DFT results

crystal & space group & case & method & remark & result & experiment \\
\hline
wurtzite AlN & P63mc & Si on N's site, charge -1, no free-carrier scattering, averaged over directions & r²SCAN + T-matrix and Boltzmann transport & this method missed its lab check on dopants that give free carriers; the defect's scattering is probably a little low; the change in the bonds probably reaches beyond the atoms calculated & lattice thermal conductivity at 300 K for a defect concentration of 1 × 10¹⁷ cm⁻³ 343 W/(m·K); phononic thermal conductivity at 300 K with 1 × 10¹⁸ defects per cubic centimeter 334 W/(m·K); κ_lat(300 K) at a defect concentration of 1×10¹⁹ cm⁻³ 276 W/(m·K); k_ph (300 K, defect conc. 1e20 cm⁻³) 145 W/(m·K); phononic thermal conductivity at 300 K with 1 × 10²¹ defects per cubic centimetre 51.2 W/(m·K) & - \\
ZnInGaO4 & R3m & B on In's site, ordered model, neutral, B relaxed off the site, like an interstitial beside a vacancy, 1e20 defects/cm³, averaged over directions & HSE06 (partly with r²SCAN force constants) + T-matrix and Boltzmann transport & the same calculation in r2SCAN missed its lab check; the real, disordered material conducts heat much less well & lattice thermal conductivity κ_L at 300 K in the mass-only approximation for defect scattering 23.5 W/(m·K); LTC at 300 K with the defect modelled solely by changes in interatomic force constants 16.3 W/(m·K) & - \\
3C-SiC & - & P substituting for Si (PSi), q = +1, n_def = 1 × 10²⁰ cm⁻³, no scattering by free carriers & r²SCAN + T-matrix and Boltzmann transport & this method missed its lab check on dopants that give free carriers; the defect's scattering is probably a little low & phonon thermal conductivity at 300 K with mean free paths limited to 20 nm by boundary scattering 37.3 W/(m·K); phonon thermal conductivity at 300 K with mean free paths limited to 100 nm by boundary scattering 111 W/(m·K); phonon thermal conductivity at 300 K with mean free paths limited to 1000 nm by boundary scattering 266 W/(m·K) & - \\
diamond cubic Si & Fd-3m & interstitial Pt, neutral & PBEsol (partly with r²SCAN force constants) + T-matrix and Boltzmann transport & the same calculation in r2SCAN missed its lab check; from a small supercell, whose images affect the defect strongly; rough, as an atom is too loosely held to be harmonic; rough, as it relaxed to another structure than r2SCAN's; that move may be an artifact of one k-point; rough, as its distortion may be an artifact of one k-point & lattice thermal conductivity at 300 K for a defect concentration of 1 × 10¹⁷ cm⁻³ 130 W/(m·K); phononic thermal conductivity at 300 K with 1 × 10¹⁸ defects per cubic centimeter 119 W/(m·K); κ_lat(300 K) at a defect concentration of 1×10¹⁹ cm⁻³ 84.3 W/(m·K); k_ph (300 K, defect conc. 1e20 cm⁻³) 35.9 W/(m·K) & - \\
beta-Ga2O3 & C2/m & vacancy on O's site, fourfold O site, charge +2, no free-carrier scattering, 1e20 defects/cm³, averaged over directions & PBEsol (partly with r²SCAN force constants) + T-matrix and Boltzmann transport & the same calculation in r2SCAN missed its lab check on dopants that give free carriers; the defect's scattering is probably a little low; a lower structure may have been missed; this charge state may not be the stable one & phonon thermal conductivity at 300 K with mean free paths limited to 20 nm by boundary scattering 4.97 W/(m·K); phonon thermal conductivity at 300 K with mean free paths limited to 100 nm by boundary scattering 7.68 W/(m·K); phonon thermal conductivity at 300 K with mean free paths limited to 1000 nm by boundary scattering 11.4 W/(m·K) & - \\
β-Si3N4 & - & Sb substituting for Si (SbSi), 1E20 defects/cm3 of charge -1, Sb shifted off its lattice site (interstitial-like, adjacent vacancy), no phonon scattering by carriers, direction-averaged & HSE06 (partly with r²SCAN force constants) + T-matrix and Boltzmann transport & the same calculation in r2SCAN missed its lab check on dopants that give free carriers; this method makes the pure crystal's conductivity far too high & lattice thermal conductivity κ_L at 300 K in the mass-only approximation for defect scattering 84.4 W/(m·K) & - \\
zinc-blende GeSi & F-43m & La substituting for Ge (LaGe), ordered model, q = -1, La relaxed off-site, interstitial–vacancy-like geometry, without phonon–carrier scattering & r²SCAN + T-matrix and Boltzmann transport & this method missed its lab check on dopants that give free carriers; rough, as it's largely extrapolated to long waves; the real, disordered material conducts heat much less well; rough, as an atom is too loosely held to be harmonic & phononic thermal conductivity at 300 K with 1 × 10²¹ defects per cubic centimetre 6.51 W/(m·K) & - \\
α-Al2O3 & R-3c & - & HSE06 (partly with r²SCAN force constants) + Boltzmann transport (3- and 4-phonon and isotope scattering) & not checked against measurements & in-plane (⊥ c) lattice thermal conductivity at 300 K 36.8 W/(m·K); phonon thermal conductivity parallel to the c-axis at T = 300 K 38.5 W/(m·K) & thermal conductivity 35 W/(m K) (α (sapphire), single crystal, along c) \\
cubic GaP & - & Hf substituting for Ga (HfGa), q = +1, n_def = 1 × 10²⁰ cm⁻³, no scattering by free carriers & PBEsol (partly with r²SCAN force constants) + T-matrix and Boltzmann transport & the same calculation in r2SCAN missed its lab check on dopants that give free carriers; the defect's scattering is probably a little low; from a small supercell, whose images affect the defect strongly & phonon thermal conductivity at 300 K with mean free paths limited to 20 nm by boundary scattering 5.66 W/(m·K); phonon thermal conductivity at 300 K with mean free paths limited to 100 nm by boundary scattering 10.6 W/(m·K); phonon thermal conductivity at 300 K with mean free paths limited to 1000 nm by boundary scattering 17.1 W/(m·K) & - \\
C & Fd-3m & interstitial Al atom (Al_i), defect charge -1, carrier-phonon scattering not included & r²SCAN + T-matrix and Boltzmann transport & this method missed its lab check on dopants that give free carriers & lattice thermal conductivity at 300 K for a defect concentration of 1 × 10¹⁷ cm⁻³ 2310 W/(m·K); phononic thermal conductivity at 300 K with 1 × 10¹⁸ defects per cubic centimeter 2110 W/(m·K); κ_lat(300 K) at a defect concentration of 1×10¹⁹ cm⁻³ 1300 W/(m·K); k_ph (300 K, defect conc. 1e20 cm⁻³) 509 W/(m·K) & - \\
wurtzite GaN & - & Ta substituting for Ga (TaGa), +2 charge state, excluding phonon scattering by free carriers, isotropic average & HSE06 (partly with r²SCAN force constants) + T-matrix and Boltzmann transport & the same calculation in r2SCAN missed its lab check on dopants that give free carriers; the defect's scattering is probably a little low; from a small supercell, whose images affect the defect strongly & lattice thermal conductivity at 300 K for a defect concentration of 1 × 10¹⁷ cm⁻³ 238 W/(m·K); phononic thermal conductivity at 300 K with 1 × 10¹⁸ defects per cubic centimeter 233 W/(m·K); κ_lat(300 K) at a defect concentration of 1×10¹⁹ cm⁻³ 197 W/(m·K); k_ph (300 K, defect conc. 1e20 cm⁻³) 102 W/(m·K); phononic thermal conductivity at 300 K with 1 × 10²¹ defects per cubic centimetre 35.1 W/(m·K) & - \\
rock-salt MgO & - & Ni substituting for Mg (NiMg), defect charge +2, carrier-phonon scattering not included & HSE06 (partly with r²SCAN force constants) + T-matrix and Boltzmann transport & the same calculation in r2SCAN missed its lab check on dopants that give free carriers; the defect's scattering is probably a little low & lattice thermal conductivity at 300 K for a defect concentration of 1 × 10¹⁷ cm⁻³ 54.8 W/(m·K); phononic thermal conductivity at 300 K with 1 × 10¹⁸ defects per cubic centimeter 54.7 W/(m·K); κ_lat(300 K) at a defect concentration of 1×10¹⁹ cm⁻³ 53.4 W/(m·K); k_ph (300 K, defect conc. 1e20 cm⁻³) 45.2 W/(m·K); phononic thermal conductivity at 300 K with 1 × 10²¹ defects per cubic centimetre 26.4 W/(m·K) & - \\